DFT results

compound  symmetry  theory  worst-axis resistivity scaling figure of merit ρ0 × λ [×10⁻¹⁶ Ω m²]
Mn4ScGe6  I-42m  r²SCAN  87.4